Al2 Ca1 Mg1 Zn2 [P3̄m1]
functional: MACE-MPA-0 (machine-learned potential)
ΔEf: -0.20 eV/atom

Mg1 S1 Se4 Zn4 [R3m], P = 1.5 GPa
functional: HSE06 hybrid DFT
calculated minimum direct band gap: 2.679 eV

BaAg2GeS2Te2 [C2]
functional: DFT (PBEsol)
directionally averaged hole effective mass (harmonic mean): 0.820 m_e

C3 Ta1 Ti2 W3 [P3m1]
functional: AM05
average DOS within approximately ±0.2 eV of the Fermi level: 0.442 states/eV per atom